DFT results

[DFT-HSE06] zinc-blende GaP (F-43m), interstitial P, in its lowest form at each charge (remark: a charge isn't stable at this strain; not checked against measurements): transition level above the valence band top at -2% biaxial strain in the (001) plane in the most favourable orientation (0/-1) = 0.960 eV
[DFT-HSE06] diamond cubic Si (#227), Ru interstitial defect, minimum-energy configuration at every charge state (remark: a charge isn't stable at this strain): transition level above the valence band top at -2% biaxial strain in the (001) plane in the most favourable orientation (0/-1) = 0.970 eV, transition level above the valence band top at +2% biaxial strain in the (001) plane in the most favourable orientation (0/-1) = 0.977 eV, transition level above the valence band top at -1% strain under uniaxial stress along [110] in the most favourable orientation (0/-1) = 1.030 eV, transition level above the valence band top at +1% strain under uniaxial stress along [110] in the most favourable orientation (0/-1) = 1.095 eV